DFT results

Calculations on a PaIr3(110)/SrCuAs(10-12) stack with r2SCAN+rVV10 (remark: this method failed a lab check: work of separation) yield a work of interfacial separation of 2.90 J/m^2.

Calculations on the interface between largely disordered LaRe and a-HfO2, with 7 interfacial O atoms per nm² with r2SCAN with HSE06 band edges (remark: a learned potential made the glass; doubtful) yield a Schottky barrier height for holes of 4.609 eV.

Calculations on the interface between AlIr and a-ZrO2 with r2SCAN meta-GGA (remark: a learned potential made the glass; this method failed a lab check: effective work function on HfO₂) yield an effective work function of 4.093 eV.

Calculations on TaSi2 on Si(001), with segregated In with r2SCAN meta-GGA yield an interface energy per unit area of 1.62 J/m^2.

With r2SCAN+rVV10, we obtain for a ScAl3(100)/ScPtSb(100) stack a shortest interatomic distance across the interface of 2.48 angstrom and an interface dipole of 0.25 eV.

With r2SCAN+rVV10, we obtain for a TaS2(0001)/Bi2OS2(001) stack a shortest interatomic distance across the interface of 3.51 angstrom and an interface dipole of 0.66 eV.

With r2SCAN meta-GGA, we obtain for the interface between Lu and a-HfSiO4 (remark: a learned potential made the glass; this method failed a lab check: effective work function on HfO₂) an effective work function of 3.753 eV.

Calculations on OsB2 on c-BN(001) with r2SCAN with HSE06 band edges (remark: this method failed its lab check) yield a Schottky barrier height for electrons of 2.53 eV and a Schottky barrier height for holes of 3.26 eV.

With r2SCAN meta-GGA, we obtain for a-In0.6Si0.4O1.7 in contact with GaN (remark: a learned potential made the glass) a mass density of the insulator of 4.843 g/cm^3 and an ε∞ of the gate dielectric of 3.234.

Calculations on Al0.5625Ga0.4375P/In0.0625Ga0.9375P on GaP(001) with HSE06 + SOC yield a CBM of In0.0625Ga0.9375P relative to Al0.5625Ga0.4375P of 0.316 eV, a VBM of Al0.5625Ga0.4375P relative to In0.0625Ga0.9375P of -0.366 eV, a calculated band gap Eg of Al0.5625Ga0.4375P of 2.211 eV and a calculated band gap Eg of In0.0625Ga0.9375P of 2.161 eV.

Calculations on Aea2 Si2CN4(100) on Fm-3m Pd(111) with r2SCAN+rVV10 (remark: this method missed its lab check) yield an out-of-plane static εr of the film of 5.12.

Calculations on MoIr on SiGe(001) with r2SCAN with HSE06 band edges (remark: this method failed its lab check) yield a Schottky barrier height for electrons of 0.86 eV and a Schottky barrier height for holes of 0.17 eV.

With r2SCAN+rVV10, we obtain for an ilmenite-type CaSnO3(10-14)/SrCN2(01-12) stack a work of interfacial separation of 1.13 J/m^2, a shortest interatomic distance across the interface of 2.30 angstrom and an interface dipole of 1.57 eV.

With r2SCAN meta-GGA, we obtain for a LaRu2/AlP(001) Schottky contact an interface energy per unit area of -0.99 J/m^2.

With r2SCAN meta-GGA, we obtain for Zr3Ni on amorphous HfSiO4 (remark: a learned potential made the glass; this method failed a lab check: effective work function on HfO₂) an effective work function of 3.983 eV.

Calculations on the HgCdTe2(100) [zincblende (110)]/ScAlN2(100) [wurtzite (11-20)] interface with r2SCAN+rVV10 with HSE06 band edges yield a VBM of HgCdTe2 relative to ScAlN2 of 0.49 eV and a CBM of HgCdTe2 relative to ScAlN2 of -3.29 eV.

With HSE06 with r2SCAN's spin-orbit shift, we obtain for a bilayer with PtSSe on top of WSeTe a calculated band gap Eg of WSeTe of 1.493 eV and a calculated band gap Eg of PtSSe of 2.111 eV.

With r2SCAN+rVV10, we obtain for the Sr-terminated SrZrO3(101)–Ag(111) interface a metal–substrate distance of 2.60 angstrom.

Calculations on an AuZn(110)/TbZn(110) stack with r2SCAN+rVV10 yield a work of interfacial separation of 2.54 J/m^2, a shortest interatomic distance across the interface of 2.56 angstrom and a junction contact potential of 1.29 eV.

With r2SCAN with HSE06 band edges, we obtain for the interface between crystalline ReTa and a-ZrO2, with 4.5 interfacial O atoms per nm² (remark: a learned potential made the glass; doubtful) a Schottky barrier height for holes of 3.748 eV.

Calculations on an AlN(11-20)/Pt(111) stack with r2SCAN+rVV10 (remark: this method missed its lab check) yield an out-of-plane static εr of the film of 7.86.

With r2SCAN+rVV10, we obtain for a MgGeAs2(100)/AlAs(100) stack, fit 2 a shortest interatomic distance across the interface of 2.44 angstrom.

With r2SCAN+rVV10 with HSE06 band edges, we obtain for PtCoO2(11-20)/HgCdTe2(001) [zincblende (100)] (remark: this method failed a lab check: a barrier's change between two metals on one substrate) a Schottky barrier height for electrons of -0.15 eV and a Schottky barrier height for holes of 0.58 eV.

Calculations on the GaAs1−xSbx (x = 0.375)/InxAl1−xP (x = 0.75) heterojunction, (001) orientation, at the in-plane lattice constant of GaAs with HSE06 + SOC yield a CBM of In0.75Al0.25P relative to GaAs0.625Sb0.375 of 0.086 eV, a VBM of GaAs0.625Sb0.375 relative to In0.75Al0.25P of 1.057 eV, a calculated band gap Eg of GaAs0.625Sb0.375 of 0.859 eV and a calculated band gap Eg of In0.75Al0.25P of 2.002 eV.